Simulation summary

Y₃InN₂ in P6₃/mmc (at p = 8 GPa) was studied in WC, where its average DOS within approximately ±0.4 eV of the Fermi level equals 0.400 states/eV per atom. MnFe₅CoGe in P2/m (P2/m site ordering, fraction of unlike pairs = 29%) was studied in HSE06, where its average DOS within approximately ±0.4 eV of the Fermi level equals 0.352 states/eV per atom, its electron spin polarization in an energy window around EF equals -27.74 % and its max. atomic spin moment ms equals 3.212 Bohr magnetons. AgCu₂GaS₄ in Pmn2₁ (-3% [001] uniaxial strain) was studied in PBEsol+SOC, where its average DOS within approximately ±0.4 eV of the Fermi level equals 0.681 states/eV per atom. Ag₁₂Sn₂BiAs in I4/mmm was studied in BEEF-vdW, where its average DOS within approximately ±0.4 eV of the Fermi level equals 0.291 states/eV per atom. Within r2SCAN, HfTiC in R3m is found to have an average DOS within approximately ±0.4 eV of the Fermi level of 0.435 states/eV per atom. ordered NbTe₁.₂₅S₀.₇₅ in Cm was studied in r²SCAN+rVV10, where its average DOS within approximately ±0.4 eV of the Fermi level equals 0.653 states/eV per atom. PtPdV₆Si₄ in Pm (-3% [010] uniaxial strain) was studied in HSE06, where its average DOS within approximately ±0.4 eV of the Fermi level equals 0.431 states/eV per atom, its total energy per atom referenced to zero strain equals 5.205 meV/atom and its uniaxial tensile stress (negative in compression) equals -3.482 GPa. Within r2SCAN, ordered ScHf₀.₅Zr₁.₅Zn₃ in I4mm (biaxially strained by +2% in the (001) plane) is found to have an average DOS within approximately ±0.4 eV of the Fermi level of 0.655 states/eV per atom, a total energy per atom referenced to zero strain of 3.774 meV/atom and an avg. in-plane stress (+ = tension) of 1.897 GPa. Sc3Ti3FeBiSb in P-62m was studied in r2SCAN, where its average DOS within approximately ±0.4 eV of the Fermi level equals 0.703 states/eV per atom, its electron spin polarization in an energy window around EF equals 25.59 %, its max. atomic spin moment ms equals 2.243 Bohr magnetons and its total energy with respect to the P-6-ordered phase equals 0.206 meV/atom. Mn₂IrCo₂PdAl₂ in P4mm was studied in r2SCAN, where its average DOS within approximately ±0.4 eV of the Fermi level equals 0.362 states/eV per atom, its electron spin polarization in an energy window around EF equals 29.53 % and its max. atomic spin moment ms equals 3.597 Bohr magnetons. RuMn in P4/mmm was studied in PBEsol, where its average DOS within approximately ±0.4 eV of the Fermi level equals 1.143 states/eV per atom, its Voigt–Reuss–Hill shear modulus equals 163.5 GPa, its Hill-averaged Young's modulus equals 406.3 GPa, its max. atomic spin moment ms equals 1.634 Bohr magnetons, its VRH Poisson's ratio equals 0.243 and its longitudinal sound velocity vl (polycrystalline) equals 6.738 km/s. ScTiHf₂Pd₁₂ in I4/mmm was studied in WC, where its average DOS within approximately ±0.4 eV of the Fermi level equals 0.162 states/eV per atom.